Simulation summary

PET-OMAD-S (machine-learned potential) predicts that ordered Ba₀.₅Sr₀.₂₅Ca₀.₂₅TiO₃ [I4/mmm, No. 139] (ε_biax = -3% in the (110) plane, all other strains zero) has an energy difference ΔE with respect to the unstrained lattice of 30.25 meV atom⁻¹ and an average of the two in-plane principal stresses (tension taken as positive) of -14.40 GPa. rigid-ion Morse (force field) gives MgZnO2 [P4/mmm] (-3% uniaxial strain along [100]) an energy difference ΔE with respect to the unstrained lattice of 7.615 meV atom⁻¹ and a uniaxial stress (tension positive) of -8.936 GPa. CHGNet 0.3.0 (machine-learned potential) gives LaCu₄Ni [Cmmm, No. 65] (ε_biax = -3% in the (001) plane) an energy difference ΔE with respect to the unstrained lattice of 12.69 meV atom⁻¹ and an average of the two in-plane principal stresses (tension taken as positive) of -4.577 GPa. PBEsol predicts that ordered Cd₀.₅Zn₀.₅O [P3m1, No. 156] (-2% [0001] uniaxial strain) has an energy difference ΔE with respect to the unstrained lattice of 1.878 meV atom⁻¹ and a uniaxial stress (tension positive) of -2.026 GPa. PBEsol predicts that Na₃AgO [Pm3̄m, No. 221] (ε_biax = -0.8% in the (001) plane) has an energy difference ΔE with respect to the unstrained lattice of 0.642 meV atom⁻¹ and an average of the two in-plane principal stresses (tension taken as positive) of -0.572 GPa. PBEsol gives ZrNb₅N₆ [R32, No. 155] (ε_biax = +4.5% in the (101̄0) plane, all other strains zero) an energy difference ΔE with respect to the unstrained lattice of 93.75 meV atom⁻¹ and an average of the two in-plane principal stresses (tension taken as positive) of 28.41 GPa. PBEsol gives Mg2SSe [P-4m2] (+0.8% uniaxial strain along [001]) an energy difference ΔE with respect to the unstrained lattice of 0.119 meV atom⁻¹ and a uniaxial stress (tension positive) of 0.205 GPa. MACE-MPA-0 (machine-learned potential) gives Cs₂Na₂Sb₂O₅ [Cm, No. 8] (ε_biax = -1% in the (010) plane) an energy difference ΔE with respect to the unstrained lattice of 0.531 meV atom⁻¹ and an average of the two in-plane principal stresses (tension taken as positive) of -0.340 GPa.